Computed values

Compound; Space group; System; Theory; Remark; Result
amorphous InGaZnO₄ surface model (OH coverage = 6.9 nm⁻²); -; band of the umbrella of CH3 bonded to Al (2 modes per cell) at the reacting site before the step O-H* + O-AlMe2* → (O)2AlMe* + CH4 (earlier: AlMe3 monomer binds at O-H and loses Me as CH4), 1.2 nm² cell; r²SCAN+rVV10; "such values missed their lab check in r2SCAN+rVV10; one small patch, and a learned potential made the glass; noisy force constants"; "harmonic wavenumber (intensity-weighted mean) 1189 cm-1; harmonic wavenumber with D in place of H 937 cm-1"
α-cristobalite SiO2(101) with 4.9 single silanols per nm²; -; "band of the O-H stretch of weakly hydrogen-bonded OH bonded to Si (the higher in wavenumber of 2 such; 2 modes per cell) at the reacting site before the step O-H* + HfCp(NMe2)3 → O-Hf(NMe2)3* + CpH, 1.6 nm² cell"; DFT-PBEsol; such values missed their lab check in r2SCAN+rVV10; harmonic wavenumber (intensity-weighted mean) 3588 cm-1
(0001)-oriented β-Si₃N₄ with 6.0 NH₂ and 6.0 NH surface species per nm²; -; "band of the antisymmetric N-H stretch of weakly hydrogen-bonded NH2 bonded to Hf and Si (the higher in wavenumber of 2 such; one mode per cell) at the reacting site after the step N-H* + N-Hf(NH2)3* → (N)2Hf(NH2)2* + NH3 (earlier: HfCl4 binds at N-H and loses Cl as HCl, then NH3 replaces the grafted group's Cl with NH2, releasing HCl (three times)), 1.5 nm² cell"; rev-vdW-DF2; "such values missed their lab check in r2SCAN+rVV10; the product may have lower forms"; harmonic wavenumber 3441 cm-1
hydroxylated monoclinic HfO2(-111), with 2.3 terminal OH and 2.3 bridging OH per nm²; -; "band of the C-C stretch of CH3 bonded to C (mixed with the rock of CH3 bonded to C; skeletal bend at S bonded to C and two Hf; the higher in wavenumber of 2 such; one mode per cell) at the reacting site after the step OH* + EtSH → SEt* + H2O, 1.3 nm² cell"; r²SCAN+rVV10; "such values missed their lab check in r2SCAN+rVV10; the product may have lower forms"; "harmonic wavenumber 1064 cm-1; harmonic wavenumber with D in place of H 899 cm-1"
bare Ru(0001); -; "band of the rock of CH3 bonded to C (mixed with the skeletal bend at N bonded to two C and Ru; the 5th highest in wavenumber of 5 such; one mode per cell) at the reacting site after the step SiH3(NiPr2) → SiH3* + NiPr2*, 1.0 nm² cell"; DFT-PBEsol; "such values missed their lab check in r2SCAN+rVV10; the product may have lower forms"; harmonic wavenumber 430 cm-1
clean (110) surface of molybdenum; -; band of the rock of CH2 bonded to C and three Mo (one mode per cell) at the reacting site before the step Et* → CH2=CH2* + H* (earlier: Et is adsorbed alone), 1.1 nm² cell; r²SCAN+rVV10; such values missed their lab check in r2SCAN+rVV10; "harmonic wavenumber 646 cm-1; harmonic wavenumber with D in place of H 485 cm-1"
diamond-cubic germanium; No. 227; substitutional C dopant next to a substitutional Sn dopant, at the measured lattice, charge 0, C3v symmetry, local vibrational mode: the highest of 2, 2-fold degenerate; RPBE; -; harmonic wavenumber (64-site cell, one k-point) 544 cm-1
bare (110) facet of InAs; -; band of the In-Cl stretch of Cl bonded to In (one mode per cell) at the reacting site after the step MoO2Cl2 → MoO2Cl* + Cl*, 1.6 nm² cell; DFT-PBEsol; the product may have lower forms; harmonic wavenumber 313 cm-1